First-principles data

DFT (r2SCAN) gives BaMgBiF [P4/nmm] (+2% biaxial strain in the (001) plane, other dimensions held) a minimum optical phonon frequency ω$_{min}$ at the Γ point (imaginary modes negative) of 50.12 cm⁻¹, a direction-averaged optical dielectric constant of 7.243 and a direction-averaged n(0) of 2.691. PET-OMat-S (machine-learned potential) gives HfMoGe4 [C2/m] a minimum optical phonon frequency ω$_{min}$ at the Γ point (imaginary modes negative) of 116.6 cm⁻¹. DFT (PBEsol) gives CaZn$_2$GaAl [#119] a minimum optical phonon frequency ω$_{min}$ at the Γ point (imaginary modes negative) of 108.7 cm⁻¹, a 300 K lattice-scattering resistivity in the basal plane of 8.943 uOhm cm, a phonon-limited electrical resistivity ρ$_c$ at 300 K of 13.65 uOhm cm, an electron-phonon coupling constant λ of 0.373 and a mean free path of electrons at 300 K of 11.76 nm. DFT (PBEsol) predicts that ZrNbAlC [#186] has a minimum optical phonon frequency ω$_{min}$ at the Γ point (imaginary modes negative) of 76.48 cm⁻¹, a 300 K lattice-scattering resistivity in the basal plane of 19.30 uOhm cm, a phonon-limited electrical resistivity ρ$_c$ at 300 K of 20.26 uOhm cm, an electron-phonon coupling constant λ of 0.205 and a mean free path of electrons at 300 K of 11.56 nm.